Simulation summary

chlorine atom replacing sulfur in a free-standing 2H-WS2 monolayer; dielectric-dependent range-separated hybrid r²SCAN; stable charge state at midgap Fermi level: 1 e; maximum stable charge state: 1 e; lowest thermodynamically stable charge state: -1 e
an isolated pair of neutral Zn and Tl atoms, lowest electronic state found, head-on collision, by centre-of-mass energy; scalar-relativistic Hartree-Fock (remark: not checked against measurements; lacks spin-orbit coupling, which matters here); apsis of the collision at 1 eV: 2.358 Å; apsis of the collision at 3 eV: 2.053 Å; apsis of the collision at 10 eV: 1.726 Å; apsis of the collision at 30 eV: 1.442 Å; apsis of the collision at 100 eV: 1.162 Å
the gas-phase abstraction MoI4 + H → MoI3 + HI; transition-state theory with Eckart tunneling on CCSD(T)//ωB97X-D3(BJ) (remark: not checked against measurements; in ωB97M-V at 300 °C it's limited by collisions, so only an upper bound; a lower saddle may exist; overstated, as the saddle lies below the reactants; its basis overbinds saddles with such heavy atoms, so the barrier is probably too low); log10 rate constant (cm3 molecule-1 s-1, 100 °C, high-P limit): -8.7; log10 rate constant (cm3 molecule-1 s-1, 200 °C, high-P limit): -8.6; log10 rate constant (cm3 molecule-1 s-1, 300 °C, high-P limit): -8.6; log10 rate constant (cm3 molecule-1 s-1, 400 °C, high-P limit): -8.5
a 3-atom Cu cluster on θ-TaN(0001), with a full layer of NH in the places of the next N, lowest form found, unreacted with the surface; GGA-PBEsol (remark: the same calculation in r2SCAN+rVV10 missed its lab check; an idealized termination); energy per atom to break the cluster up completely into isolated adatoms on the surface: 0.35 eV; dissociation energy for loss of one atom as an isolated adatom: 1.14 eV; energy per metal atom referenced to the bulk phase of the metal: 1.70 eV; binding energy per atom relative to free atoms (positive = bound): 2.37 eV
amorphous Al2O3 with 7.2×10¹⁴ OH/cm², reaction MoCl5 → MoCl4* + Cl* at a full inhibitor layer of hexanethiol (bound by HexSH + OH* → C6H13S* + H2O; 4.5 per nm²), 1.11 nm² cell; optB88-vdW//r²SCAN+rVV10 (remark: not checked against measurements; a surface atom is drawn up, over an unknown barrier; one patch of a glass that a learned potential made; the slab has a lower form); ΔE, separated reactants → adsorbed products: 0.91 eV
SiO2(101) (α-cristobalite, 4.9 single silanols/nm²), reaction O-H* + SiMe3(NHSiMe3) → O-SiMe2(NHSiMe3)* + CH4 (first ligand exchange), 1.63 nm² cell; r²SCAN+rVV10 (remark: charges from the smooth valence density); Bader partial charge q of the O reaction center in the transition state: -1.53 e; Bader partial charge q of the H reaction center in the transition state: 0.31 e; Bader partial charge q of the Si reaction center in the transition state: 2.87 e; Bader partial charge q of the C reaction center in the transition state: -0.52 e
NiBi2 [C2/m, #12], r2SCAN structure, axes b < c < a; GGA-PBEsol; ⟨vF⟩: 5.95 ×10⁵ m/s
beta-brass (CuZn) [Pm-3m, #221]; GGA-PBEsol (remark: not checked against measurements); G/A (ballistic) across (001): 1.06 ×10¹⁵ S/m²; G/A (ballistic) across (110): 1.04 ×10¹⁵ S/m²; G/A (ballistic) across (111): 1.10 ×10¹⁵ S/m²; orientation-averaged ballistic conductance per unit area: 1.06 ×10¹⁵ S/m²
reaction Rh(Me-amd)(CO)2* + O* → Rh(CO)2* + CH3NC(CH3)(O)NCH3* on Rh(111), Me-amd: N,N'-dimethylacetamidinate; optB88-vdW//rev-vdW-DF2 (remark: the same calculation in rev-vdW-DF2 missed its lab check; only an estimate, as no saddle converged); activation barrier with respect to the separately adsorbed reactants: 1.79 eV
the gas-phase dissociative electron attachment e⁻ + V(O)H → VO⁻ + H; B2GP-PLYP-D3(BJ)//ωB97X-D3(BJ) (remark: not checked against measurements; spin-contaminated); minimum energy thermochemically required for the reaction at 0 K: 1.43 eV
Si-I, (Al_Si + Ni_i) complex, charge 0, spin 1/2, about Cs symmetry, nucleus: Ni with 5 Si at 2.31 to 2.38 Å and 1 Al at 2.36 Å, part of the defect and with the most spin; DD-PBE0 on HSE06 geometries (remark: transition-metal guests' couplings missed their lab check; much of the isotropic part may be the PAW potential's error; the orbital term is left out, and may be large); isotropic component of the nickel-61 hyperfine tensor: 38.1 MHz
CoCp(CO)2 adsorbed on bare NiSi(010), in the setting Pnma, whose b is the shortest axis, coverage 0.89 per nm², intact; r²SCAN+rVV10 (remark: not checked against measurements; partly dissociated, with a bond stretched by over 18%; the thin slab distorts; the surface is metastable, as it has a lower form; a bond of the surface opens); Ead (negative values indicate attraction to the surface): -2.59 eV
the aqueous equilibrium [ReO2(O2)(OH)(H2O)] ⇌ [ReO3(O2)]⁻ + H2O + H⁺, ligand, in any protonation state: peroxide; r²SCAN-D4/SMD//B3LYP-D4 with no outer waters and a literature proton hydration energy (remark: the same calculation in ωB97M-V/SMD missed its lab check; the method's mean absolute error on like measurements is 4.0 log units); pK_a at 25 °C: -7.6
hydroxylated monoclinic ZrO2(-111), with 4.5 bridging OH per nm², reaction Ru(EtCp)2 → Ru(EtCp)* + EtCp* (Ru(EtCp)2 = bis(ethylcyclopentadienyl)ruthenium), 1.33 nm² cell; rev-vdW-DF2//r²SCAN+rVV10 (remark: r2SCAN+rVV10 missed its lab check on barriers; the saddle may be that of another motion); barrier height measured from the adsorbed state: 2.47 eV; transition-state energy relative to the separated reactants: 1.60 eV
a Si dangling bond (backed by two O and one Si) near the interface of SiO2 on Si(110), 1.4 Å into the amorphous SiO2 from interface 1, total charge +1, reaction: Si-H + H in a bond of the channel → bare Si + H2; HSE (remark: one path at one site in one model; this method missed its lab check); forward energy barrier: 1.45 eV; reverse barrier: 1.24 eV; reaction energy: 0.22 eV
bare TiN(100), reaction ethanedithiol → C2H5S2* + H* (by S-H scission, with the H going to the surface's N; ethanedithiol = 1,2-ethanedithiol), 1.16 nm² cell; optB88-vdW//r²SCAN+rVV10 (remark: not checked against measurements); ΔE, separated reactants → adsorbed products: -1.39 eV
anatase TiO2:Te (3 Te_Ti per 8 f.u.), one quasi-random cell, stress-free, space group P1, the ideal anatase cell's axes a ≤ b; PBEsol on r²SCAN+rVV10 geometries (remark: this method missed its lab check; the anatase cell is partly reconstructed); optical dielectric constant ε_opt (E ∥ a): 5.78; electronic dielectric constant ε∞ along b: 5.70; ε∞ (E ∥ c): 6.15
a-InGaZnO4 (cooling rate 3 K/ps), Zn atom (bonded to 4 O; 3.09 Å from the defect) at an O vacancy (charge +2; the missing O was bonded to 1 In and 2 Ga; nearest metals Ga at 2.4 Å, Zn at 2.7 Å, Ga at 2.7 Å, In at 2.8 Å and Zn at 2.8 Å); r²SCAN (remark: such values missed their lab check; a learned potential made the glass); electric quadrupole interaction constant C_Q(⁶⁷Zn): 33.5 MHz; ηQ: 0.81
the gas-phase dissociative ionization e⁻ + BF3(NCMe) → BF2(NCMe)⁺ + F + 2 e⁻, NCMe: acetonitrile; r²SCAN-D4//ωB97X-D3(BJ) (remark: not checked against measurements); minimum energy thermochemically required for the reaction at 0 K: 12.22 eV
4-atom Ru cluster on bare β-Si3N4(0001), unreacted with the surface; GGA-PBEsol (remark: the same calculation in r2SCAN+rVV10 missed its lab check; the surface is metastable, as it has a lower form); energy of the heaped or upright form less the flat-lying form: 0.71 eV
gas-phase dissociative electron attachment e⁻ + SiCl3(OSiMe3) → SiCl2(OSiMe3) + Cl⁻; PBE0-D3(BJ)//ωB97X-D3(BJ) (remark: not checked against measurements); minimum energy thermochemically required for the reaction at 0 K: 1.19 eV
surface reaction CHC_ads → CH_ads + C_ads at the Si-terminated (110) surface of Mo5Si3; rev-vdW-DF2 (remark: the barrier may be far too high, as the path may not begin at the reactant's lowest pose); d(C–C) at the saddle point for the bond being cleaved: 2.00 Å; TS imaginary mode frequency with a frozen slab (absolute value): 540 cm-1; net Bader charge of the adsorbate at the transition state: -2.24 e; zero-point energy correction to the forward activation energy: -0.05 eV
Si_C near the 4H-SiC(11-20)/SiO2 interface, 0.3 Å into the 4H-SiC from interface 2, at a site bonded to 1 O + 3 Si; r²SCAN (remark: one site in one model; one charge is only metastable; includes a wider rearrangement of the stack; the same calculation in HSE06 missed its lab check); 0/-2 CTL referenced to the 4H-SiC VBM: 2.91 eV
reaction Ti(N(CH3)2)(Cp)* → Ti(Cp)* + N(CH3)2* on Al-terminated γ-TiAl(110); harmonic transition-state theory on RPBE//rev-vdW-DF2 (remark: may include the slab's own magnetism); log₁₀ of the forward rate constant kf (s⁻¹) at 200 °C: 3.8; log₁₀ of the forward rate constant kf (s⁻¹) at 300 °C: 5.5; log₁₀ of the forward rate constant kf (s⁻¹) at 400 °C: 6.6; log10 of the reverse rate coefficient in s⁻¹ per surface site at 300 °C, for unit coverages of the reacting species: 4.4
amorphous InZnO_x (In/Zn = 1/1), O atom (neighbours Zn at 2.07 Å (which has 5 O), Zn at 2.09 Å (4 O), In at 2.12 Å (6 O), In at 2.18 Å (6 O)), defect-free, quenched sample 4, 1 eV broadening, energy scale calibrated to ZnO's measured peak; r²SCAN with a full core hole (remark: such values missed their lab check; a learned potential made the glass); leading-edge position of the O K-edge XAS at σ_abs = 0.25 Mb: 531.59 eV; O K-edge absorption centroid position in the 528–548 eV window: 538.22 eV; O K-edge NEXAFS peak position (1st of 4): 533.7 eV; energy position of oxygen K-edge XANES peak 2 of 4: 534.9 eV; energy position of peak 3 of 4 in the O K-edge absorption spectrum: 539.0 eV; O K-edge XAS peak position (4th of 4 peaks): 542.0 eV
CH3CH(ads) → CH2CH(ads) + H(ads) on Al-terminated RuAl(100); r²SCAN+rVV10//rev-vdW-DF2 (remark: the same calculation in rev-vdW-DF2 missed its lab check); Ea from the adsorbed reactant: 0.93 eV
Ti substituting for Si at the coincidence interface of C54 TiSi2(001) with bcc Ta(110), substituting on the most open Si site, one antisite atom per 1.18 nm², matched at 6:15 surface cells, rotated by 10.7°, Ta strained by 1.6% and 0.2%, with a the shortest axis and c the longest; r²SCAN (remark: not checked against measurements; an idealized interface, with no sites tried inside the Ta); E_seg relative to a substitutional site in bulk TiSi2 (negative if bound): -0.53 eV
tetragonal (P42/nmc) Hf0.5Zr0.5O2 doped with Y on 6.25% of the cation sites, with compensating vacancies on 1.56% and uncompensated vacancies on 1.56% of the O sites, stress-free, one quasi-random Hf15Zr15Y2O62 cell; DFT-LDA (remark: not checked against measurements); pseudocubic short-axis length: 5.032 Å; bpc (apc ≤ bpc ≤ cpc): 5.038 Å; largest pseudocubic lattice parameter: 5.087 Å
wurtzite Ga0.75Sc0.25N doped with 8.33% Y on the cation sites, stress-free, one quasi-random Ga32Sc12Y4N48 cell, lowest unconstrained path found for polarization reversal in 48 formula units; HSE06 on r²SCAN+rVV10 geometries (remark: not checked against measurements); energy barrier to polarisation reversal, ΔEb: 71.7 meV per formula unit
wurtzite ZnO, In_Zn, charge +1, atom: Zn with 4 O at 1.95 to 2.02 Å, 3.3 Å from the defect; r²SCAN; net Bader charge on Zn in the ground state: 1.27 e; change in Zn Bader charge relative to the perfect crystal: 0.00 e
gaseous CrOBr3, name: tribromooxochromium; ωB97X-D3(BJ); minimum stockholder (Hirshfeld) spin population at an individual Br atom: 0.02; maximum Hirshfeld spin population on a single Br atom: 0.06
CH3C(CH2)NCCH adsorbed on the Co/Si termination of CoSi(100); rev-vdW-DF2 (remark: this method missed its lab check); formation energy referenced to gas-phase CH4, NH3 and H2: 5.44 eV